Computed values

| Crystal | Space group | Functional | Volume [Å³ per atom] |
|---|---|---|---|
| BaSi2As2 | #105 | r2SCAN | 25.3 |